C replacing Si at a (011) twin boundary in NiSi (MnP-type), 3.01 solute atoms per nm²
functional: PBEsol + Landauer transport
remark: the same calculation in r2SCAN missed its lab check on pure metals' clean boundaries; may not be converged
ΔRA relative to the clean boundary: 0.080 fΩ m²
RA product: 1.86 fΩ m²
mean probability of electron backscattering at the interface: 51.5 %
Landauer conductance per unit area: 0.2766 ×10¹⁵ S/m²

N at the Σ3(110) twist GB in bcc Mo, interstitial, 2.37 solute atoms per nm²
functional: LAK + Landauer transport
remark: the same calculation in r2SCAN missed its lab check on pure metals' clean boundaries; may not be converged
ΔRA relative to the clean boundary: 0.192 fΩ m²
RA product: 0.984 fΩ m²
mean probability of electron backscattering at the interface: 52.2 %
Landauer conductance per unit area: 0.5311 ×10¹⁵ S/m²

interstitial F at the asymmetric 52.2° grain boundary (3 -4 0)/(2 -11 10) (Σ75) in fcc Cu, site ranked 1 of 62 from the most stable by a learned potential, 1.04 solute atoms per nm²
functional: LAK + Landauer transport
remark: the same calculation in r2SCAN missed its lab check on pure metals' clean boundaries
ΔRA relative to the clean boundary: 0.068 fΩ m²
RA product: 0.270 fΩ m²
mean probability of electron backscattering at the interface: 23.9 %
Landauer conductance per unit area: 0.8870 ×10¹⁵ S/m²

Si at the grain boundary of a Σ5 (001) twist bicrystal of fcc Rh, substituting for Rh, 2.77 solute atoms per nm²
functional: r²SCAN + Landauer transport
remark: this method missed its lab check on pure metals' clean boundaries; the solute changed the boundary's structure; may not be converged
ΔRA relative to the clean boundary: 0.055 fΩ m²
RA product: 0.453 fΩ m²
mean probability of electron backscattering at the interface: 51.9 %
Landauer conductance per unit area: 1.145 ×10¹⁵ S/m²

interstitial O at the asymmetric 86° grain boundary (8 -9 1 5)/(4 -3 -1 -15) in hcp Ru, site ranked 58 of 143 from the most stable by a learned potential, 0.97 solute atoms per nm²
functional: PBEsol + Landauer transport
remark: the same calculation in r2SCAN missed its lab check on pure metals' clean boundaries
ΔRA relative to the clean boundary: 0.056 fΩ m²
RA product: 0.872 fΩ m²
⟨R⟩ for electrons impinging from the (8 -9 1 5) grain: 55.9 %
⟨R⟩ for electrons impinging from the (4 -3 -1 -15) grain: 61.6 %
Landauer conductance per unit area: 0.6736 ×10¹⁵ S/m²

Al at the Σ9 (221)[1-10] symmetric tilt grain boundary in fcc Ir, substituting for Ir, 1.13 solute atoms per nm²
functional: PBEsol with spin–orbit coupling + Landauer transport
remark: the same calculation in r2SCAN missed its lab check on pure metals' clean boundaries; may not be converged
ΔRA relative to the clean boundary: 0.086 fΩ m²
RA product: 0.757 fΩ m²
mean probability of electron backscattering at the interface: 58.6 %
Landauer conductance per unit area: 0.7745 ×10¹⁵ S/m²

Cu substituting for Ni at the Σ3 (112)[1-10] symmetric tilt grain boundary in CsCl-type NiAl, 4.98 solute atoms per nm²
functional: r²SCAN + Landauer transport
remark: this method missed its lab check on pure metals' clean boundaries; may not be converged
ΔRA relative to the clean boundary: 0.032 fΩ m²
RA product: 0.323 fΩ m²
mean probability of electron backscattering at the interface: 25.3 %
Landauer conductance per unit area: 0.7822 ×10¹⁵ S/m²

Σ11 (113)[1-10] symmetric tilt grain boundary of CaF2-structured CoSi2 with substitutional Mg on Co sites, 1.07 solute atoms per nm²
functional: PBEsol + Landauer transport
remark: the same calculation in r2SCAN missed its lab check on pure metals' clean boundaries; may not be converged
ΔRA relative to the clean boundary: -0.020 fΩ m²
RA product: 1.85 fΩ m²
mean probability of electron backscattering at the interface: 60.0 %
Landauer conductance per unit area: 0.3241 ×10¹⁵ S/m²

Mn substituting for Ti at the (011) twin boundary in C54 TiSi2, 3.53 solute atoms per nm², with a the shortest axis and c the longest
functional: r²SCAN + Landauer transport
remark: this method missed its lab check on pure metals' clean boundaries; the solute hardly binds there; the solute's site lies off the boundary plane; what a magnetic solute adds depends strongly on the functional; the functionals differ on the solute's moment; may not be converged
ΔRA relative to the clean boundary: 0.865 fΩ m²
RA product: 1.69 fΩ m²
mean probability of electron backscattering at the interface: 50.8 %
Landauer conductance per unit area: 0.3006 ×10¹⁵ S/m²

interstitial O at the Σ5 (310)[001] symmetric tilt grain boundary in CsCl-type RuAl, 3.55 solute atoms per nm²
functional: LAK + Landauer transport
remark: the same calculation in r2SCAN missed its lab check on pure metals' clean boundaries
ΔRA relative to the clean boundary: 0.76 fΩ m²
RA product: 3.32 fΩ m²
mean probability of electron backscattering at the interface: 81.2 %
Landauer conductance per unit area: 0.2449 ×10¹⁵ S/m²

interstitial nitrogen impurity at the [001]-axis Σ5 (310) symmetric tilt boundary in Cu3Au-type Al3Sc, 0.95 solute atoms per nm²
functional: r²SCAN + Landauer transport
remark: this method missed its lab check on pure metals' clean boundaries; may not be converged
ΔRA relative to the clean boundary: 0.1 fΩ m²
RA product: 1.89 fΩ m²
mean probability of electron backscattering at the interface: 52.2 %
Landauer conductance per unit area: 0.2766 ×10¹⁵ S/m²

sulfur incorporated on the silicon sublattice at the [1-10]-axis (112) symmetric tilt grain boundary of C11b-phase MoSi2, 1.22 solute atoms per nm²
functional: LAK + Landauer transport
remark: the same calculation in r2SCAN missed its lab check on pure metals' clean boundaries; the functionals differ widely on the added resistance; may not be converged; sensitive to the cell, as the crystal has few channels
ΔRA relative to the clean boundary: 1.5 fΩ m²
RA product: 17.9 fΩ m²
mean probability of electron backscattering at the interface: 67.6 %
Landauer conductance per unit area: 0.03773 ×10¹⁵ S/m²